Calculated properties

formula; space group; case; functional; remark; result
ordered In0.5Al0.5N; P3m1, #156; +3.6% shear strain between [1-100] and [0001]; PET-MAD-S 1.6 (machine-learned potential); -; "strain energy per atom 3.269 meV/atom; tangential stress 2.304 GPa"
Ca2 Hf3 O9 Pb1; P4/mmm, #123; -; HSE06@PBE; -; calculated smallest valence-to-conduction band gap at the same k-point 4.333 eV
Al1 Ga3 N3 Sb1; P3m1, #156; +2% biaxial strain in the (0001) plane; rev-vdW-DF2; -; relative change in the (0001) interplanar spacing -0.561 %
ordered Hf0.25Zr0.25Ti0.5O2; C222, #21; -; r²SCAN; doubtful; electron effective mass 0.83 m0